First-principles data

Compound; Symmetry; Functional; Result
TmMn6Sn6; P6/mmm, no. 191; r²SCAN; "mean atoms-in-molecules (AIM) basin volume for Tm 16.7 Å^3; mean atoms-in-molecules (AIM) basin volume for Mn 14.2 Å^3; mean atoms-in-molecules (AIM) basin volume for Sn 24.4 Å^3"
Rb3Ca2Cl7; I4/mmm, no. 139; r2SCAN+rVV10; "mean atoms-in-molecules (AIM) basin volume for Rb 30.4 Å^3; mean atoms-in-molecules (AIM) basin volume for Ca 12.4 Å^3; mean atoms-in-molecules (AIM) basin volume for Cl 35.9 Å^3"
SrIn2Bi2; Cmcm, no. 63; r2SCAN+rVV10; "mean atoms-in-molecules (AIM) basin volume for Sr 20.7 Å^3; mean atoms-in-molecules (AIM) basin volume for In 26.9 Å^3; mean atoms-in-molecules (AIM) basin volume for Bi 40.0 Å^3"
CaInAl; Pnma, no. 62; r²SCAN; "mean atoms-in-molecules (AIM) basin volume for Ca 15.4 Å^3; mean atoms-in-molecules (AIM) basin volume for In 36.1 Å^3; mean atoms-in-molecules (AIM) basin volume for Al 22.8 Å^3"
Ag7Zn3; C2/m; r²SCAN; "mean atoms-in-molecules (AIM) basin volume for Ag 17.4 Å^3; mean atoms-in-molecules (AIM) basin volume for Zn 13.7 Å^3"
MgHgTe2; R3m, no. 160; r2SCAN+rVV10; "mean atoms-in-molecules (AIM) basin volume for Mg 7.7 Å^3; mean atoms-in-molecules (AIM) basin volume for Hg 29.7 Å^3; mean atoms-in-molecules (AIM) basin volume for Te 49.4 Å^3"
LaPd5; Cmmm, no. 65; r²SCAN; "mean atoms-in-molecules (AIM) basin volume for La 17.7 Å^3; mean atoms-in-molecules (AIM) basin volume for Pd 17.3 Å^3"
C20H16N4O4; P-1, no. 2; r2SCAN+rVV10; "mean atoms-in-molecules (AIM) basin volume for C 9.5 Å^3; mean atoms-in-molecules (AIM) basin volume for H 4.9 Å^3; mean atoms-in-molecules (AIM) basin volume for O 17.4 Å^3; mean atoms-in-molecules (AIM) basin volume for N 13.1 Å^3"
FeAl3 (iron trialuminide); Cmcm, no. 63; r²SCAN; "mean atoms-in-molecules (AIM) basin volume for Fe 26.4 Å^3; mean atoms-in-molecules (AIM) basin volume for Al 10.0 Å^3"
Sr2ZnO2Br2; I4/mmm; r2SCAN+rVV10; "mean atoms-in-molecules (AIM) basin volume for Sr 17.0 Å^3; mean atoms-in-molecules (AIM) basin volume for Zn 9.8 Å^3; mean atoms-in-molecules (AIM) basin volume for O 13.3 Å^3; mean atoms-in-molecules (AIM) basin volume for Br 33.2 Å^3"
Ba2AgAu3Al4; P-4m2, no. 115; r²SCAN; "mean atoms-in-molecules (AIM) basin volume for Ba 25.4 Å^3; mean atoms-in-molecules (AIM) basin volume for Ag 25.8 Å^3; mean atoms-in-molecules (AIM) basin volume for Au 34.4 Å^3; mean atoms-in-molecules (AIM) basin volume for Al 12.1 Å^3"
Al2Ge2O7; C2/m; r²SCAN; "mean atoms-in-molecules (AIM) basin volume for Al 3.6 Å^3; mean atoms-in-molecules (AIM) basin volume for Ge 6.7 Å^3; mean atoms-in-molecules (AIM) basin volume for O 13.9 Å^3"
Mg12AgIn3; P4/mmm, no. 123; r²SCAN; "mean atoms-in-molecules (AIM) basin volume for Mg 10.9 Å^3; mean atoms-in-molecules (AIM) basin volume for Ag 49.7 Å^3; mean atoms-in-molecules (AIM) basin volume for In 55.2 Å^3"
Ca6GeO8; Fm-3m; r²SCAN; "mean atoms-in-molecules (AIM) basin volume for Ca 11.8 Å^3; mean atoms-in-molecules (AIM) basin volume for Ge 6.7 Å^3; mean atoms-in-molecules (AIM) basin volume for O 16.1 Å^3"
KNaTeO3·3H2O; P31c; r²SCAN; "mean atoms-in-molecules (AIM) basin volume for K 18.9 Å^3; mean atoms-in-molecules (AIM) basin volume for Na 8.5 Å^3; mean atoms-in-molecules (AIM) basin volume for H 1.6 Å^3; mean atoms-in-molecules (AIM) basin volume for Te 21.8 Å^3; mean atoms-in-molecules (AIM) basin volume for O 17.3 Å^3"
V2Ni3Pt4; C2/m, no. 12; r²SCAN; "mean atoms-in-molecules (AIM) basin volume for V 8.9 Å^3; mean atoms-in-molecules (AIM) basin volume for Ni 10.8 Å^3; mean atoms-in-molecules (AIM) basin volume for Pt 16.9 Å^3"
Ba2CeNpO6; Fm-3m, no. 225; r2SCAN+U; "mean atoms-in-molecules (AIM) basin volume for Ba 25.6 Å^3; mean atoms-in-molecules (AIM) basin volume for Ce 15.1 Å^3; mean atoms-in-molecules (AIM) basin volume for Np 15.8 Å^3; mean atoms-in-molecules (AIM) basin volume for O 15.6 Å^3"
Zn4Se3S; P-43m, no. 215; r²SCAN; "mean atoms-in-molecules (AIM) basin volume for Zn 14.3 Å^3; mean atoms-in-molecules (AIM) basin volume for Se 30.4 Å^3; mean atoms-in-molecules (AIM) basin volume for S 27.1 Å^3"
HfAuB; Cmcm, no. 63; r²SCAN; "mean atoms-in-molecules (AIM) basin volume for Hf 12.3 Å^3; mean atoms-in-molecules (AIM) basin volume for Au 19.6 Å^3; mean atoms-in-molecules (AIM) basin volume for B 10.2 Å^3"
C13H10CuN2O6; P-1; r2SCAN+rVV10; "mean atoms-in-molecules (AIM) basin volume for N 12.7 Å^3; mean atoms-in-molecules (AIM) basin volume for H 4.7 Å^3; mean atoms-in-molecules (AIM) basin volume for Cu 10.7 Å^3; mean atoms-in-molecules (AIM) basin volume for C 8.8 Å^3; mean atoms-in-molecules (AIM) basin volume for O 15.3 Å^3"
TlInCr2O8·2H2O; C2/m, no. 12; r²SCAN; "mean atoms-in-molecules (AIM) basin volume for Tl 26.7 Å^3; mean atoms-in-molecules (AIM) basin volume for In 11.4 Å^3; mean atoms-in-molecules (AIM) basin volume for Cr 7.2 Å^3; mean atoms-in-molecules (AIM) basin volume for O 16.2 Å^3; mean atoms-in-molecules (AIM) basin volume for H 1.7 Å^3"
Mo2Rh2Pt; C2/c, no. 15; r²SCAN; "mean atoms-in-molecules (AIM) basin volume for Mo 13.1 Å^3; mean atoms-in-molecules (AIM) basin volume for Rh 14.9 Å^3; mean atoms-in-molecules (AIM) basin volume for Pt 17.2 Å^3"
La4Rh3Zn; Pmm2, no. 25; r²SCAN; "mean atoms-in-molecules (AIM) basin volume for La 23.5 Å^3; mean atoms-in-molecules (AIM) basin volume for Rh 26.7 Å^3; mean atoms-in-molecules (AIM) basin volume for Zn 22.6 Å^3"
Y2Fe9Al8; R-3m, no. 166; r²SCAN; "mean atoms-in-molecules (AIM) basin volume for Y 14.8 Å^3; mean atoms-in-molecules (AIM) basin volume for Fe 17.7 Å^3; mean atoms-in-molecules (AIM) basin volume for Al 11.1 Å^3"
SrPtCuAl5; Imm2, no. 44; r²SCAN; "mean atoms-in-molecules (AIM) basin volume for Sr 18.7 Å^3; mean atoms-in-molecules (AIM) basin volume for Pt 38.6 Å^3; mean atoms-in-molecules (AIM) basin volume for Cu 27.9 Å^3; mean atoms-in-molecules (AIM) basin volume for Al 12.4 Å^3"
Na2ThPa2Te6; C2/m; r2SCAN+rVV10; "mean atoms-in-molecules (AIM) basin volume for Na 9.9 Å^3; mean atoms-in-molecules (AIM) basin volume for Th 24.8 Å^3; mean atoms-in-molecules (AIM) basin volume for Pa 24.2 Å^3; mean atoms-in-molecules (AIM) basin volume for Te 47.2 Å^3"
MnPd2Au5; Pbam, no. 55; r²SCAN; "mean atoms-in-molecules (AIM) basin volume for Mn 10.9 Å^3; mean atoms-in-molecules (AIM) basin volume for Pd 15.8 Å^3; mean atoms-in-molecules (AIM) basin volume for Au 18.0 Å^3"
Y4Bi3Sb; P2/c, no. 13; r2SCAN+rVV10; "mean atoms-in-molecules (AIM) basin volume for Y 17.3 Å^3; mean atoms-in-molecules (AIM) basin volume for Bi 44.4 Å^3; mean atoms-in-molecules (AIM) basin volume for Sb 43.4 Å^3"
Ge2AsS2; C2/m; r2SCAN+rVV10; "mean atoms-in-molecules (AIM) basin volume for Ge 20.0 Å^3; mean atoms-in-molecules (AIM) basin volume for As 24.0 Å^3; mean atoms-in-molecules (AIM) basin volume for S 27.1 Å^3"
La5In2Si; Pbam, no. 55; r²SCAN; "mean atoms-in-molecules (AIM) basin volume for La 27.6 Å^3; mean atoms-in-molecules (AIM) basin volume for In 40.0 Å^3; mean atoms-in-molecules (AIM) basin volume for Si 34.5 Å^3"
SrCa3Au; P21/m; r²SCAN; "mean atoms-in-molecules (AIM) basin volume for Sr 33.0 Å^3; mean atoms-in-molecules (AIM) basin volume for Ca 31.8 Å^3; mean atoms-in-molecules (AIM) basin volume for Au 65.9 Å^3"
Hf2Co3Cu4; Fmmm, no. 69; r²SCAN; "mean atoms-in-molecules (AIM) basin volume for Hf 13.2 Å^3; mean atoms-in-molecules (AIM) basin volume for Co 12.4 Å^3; mean atoms-in-molecules (AIM) basin volume for Cu 13.7 Å^3"